PBEsol on r2SCAN+rVV10 geometries predicts that a shorted capacitor of polar (Pca21) Hf0.5Zr0.5O2 (001) between W(110) electrodes (8 cation planes thick, ordered alloy, bcc W strained to fit the film, abrupt single-domain model, polarization counted from cubic fluorite, with 1/2 O added and 1/2 H added for each outermost cation at its top interface) (remark: not checked against measurements; such voltages were far off in lab checks, mostly with the wrong sign) has a built-in potential at zero displacement field (top minus bottom electron barrier) of -0.10 V.

TASK on r2SCAN+rVV10 geometries predicts that the short-circuited TiN(111)/wz-Al0.67Sc0.33N(0001)/TiN(111) heterostructure with each electrode terminated by its Ti plane (8 cation planes thick, ordered alloy with zigzag chains of the rarer cation, rock-salt TiN strained to fit the film, single domain, with 1/3 O added for each outermost cation at its top interface) (remark: not checked against measurements; the electrode is strained by up to 5.6%; an interface reacted; sensitive to spin; carriers spilled into the film in r2SCAN+rVV10, so barriers and fields reflect a pinned band edge, not the interface; such voltages were far off in lab checks, mostly with the wrong sign) has a built-in potential at zero displacement field (top minus bottom electron barrier) of -0.54 V.

RPBE on r2SCAN+rVV10 geometries gives a short-circuited Ru(0001)/HfO2(111)/Ru(0001) capacitor with a polar Pca2_1 film (6 cation planes thick, hcp Ru strained to fit the film, abrupt single-domain model, polarization counted from cubic fluorite, with 1/2 O added and 1/2 H added for each outermost cation at its top interface) (remark: not checked against measurements; such voltages were far off in lab checks, mostly with the wrong sign) a built-in potential at zero displacement field (top minus bottom electron barrier) of 0.20 V.